Computed values

CCSD(T)//ωB97X-D3(BJ) gives the gas-phase dissociative electron attachment e⁻ + WF5(NH2) → WF5 + NH2⁻ (remark: not checked against measurements) a thermochemical onset at 0 K of 2.65 eV.
r²SCAN-D4//ωB97X-D3(BJ) predicts that the gas-phase dissociative electron attachment e⁻ + Y(NH2)(OEt)2 → Y(OEt)2⁻ + NH2 (remark: not checked against measurements) has a thermochemical onset at 0 K of 3.19 eV.